crystal, space group, system, theory, remark, result
BaSrAl4S4Se4, C222, at 4 GPa, PET-OMat-S (machine-learned potential), -, average volume per atom 24 Å3/atom
Ga3Al2P3As2, Imm2, -, r2SCAN, doubtful, CBM effective mass 0.29 m0
In5PAs4, Imm2, -, PET-MAD-S 1.6 (machine-learned potential), -, G_VRH 24.92 GPa; VRH-averaged elastic modulus E 65.27 GPa; Poisson's ratio (Hill) 0.309; empirically estimated Vickers hardness 3.764 GPa; longitudinal wave speed c_L in a polycrystal 4.092 km s⁻¹; S-wave velocity of the polycrystalline material 2.150 km s⁻¹
AgTi4SnC2, P-6m2, -, PET-OMat-S (machine-learned potential), -, bulk modulus 126 GPa
Cu2SnSTeSe, P21, -, vdW-DF-cx, doubtful: it includes the strain energy of another functional's geometry, alloy formation enthalpy from the Cmc21 parent compounds Cu2SnSSe2 and Cu2SnSTe2 3.635 meV per atom
Ba2SrNa, Pmmm, -, TM, -, DOS within ~0.2 eV of E_F 1.163 states/eV per atom; average v_F 2.821 10⁵ m/s
BeZn2PbTe4, P-42m, -, HSE06, -, calculated minimum direct band gap 1.665 eV
Al2Se2ClBr, Cm, on the lattice of Al2Te2ClBr, rVV10, -, lowest zone-centre optic mode frequency (negative when imaginary) 38.21 cm⁻¹